Simulation summary

Q: What does HSE06 give for substitutional Au on the Pt site (next to 6 Te) in mitrofanovite Pt3Te4 (1 in every 12 substituted) (remark: doubtful: it includes the strain energy of another functional's geometry)?
A: The substitution energy is 1.80 eV.

Q: What does PET-MAD-S 1.6 (machine-learned potential) give for stannite-type Cu2CdSiTe4?
A: The volume is 28.0 Å³ per atom.

Q: What does HSE06 give for a neutral O interstitial defect in MgCd2Zn3Se6 (Cm) (supercell size: 36 atoms)?
A: The calculated widest gap near the Fermi level is 2.140 eV and the calculated gap between filled and empty levels is 2.140 eV.

Task: estimate the r2SCAN+D3(BJ) result for Ta2CrS6 (P-31m).
Answer: density of states within about 0.4 eV of the Fermi level 0.337 states/eV per atom, spin polarisation near the Fermi level -44.34 %, largest spin moment on one atom 2.694 μB and energy of mixing from TaS2 and CrS2 in the P-3m1 structure -158.4 meV/atom

Q: What does HSE06 give for InAl2As3 (Cmc21)?
A: The calculated widest gap near the Fermi level is 2.040 eV and the calculated gap between filled and empty levels is 2.040 eV.

Q: What does HSE06 give for substitutional Mo on the W site (site 4 of 4) in NbW4AlN6 (P3m1) (doped with 25% molybdenum)?
A: The density of states within about 0.4 eV of the Fermi level is 0.478 states/eV per atom.

Q: What does HSE06 give for AgBC4N4 (silver tetracyanoborate) (P-43m)?
A: The calculated widest gap near the Fermi level is 6.117 eV and the calculated gap between filled and empty levels is 6.117 eV.

Q: What does PBEsol give for substitutional Ti on the Sc site (site 1 of 2) in Sc3SiS2 (C2/m) (1 in every 15 substituted)?
A: The substitution energy is 1.19 eV.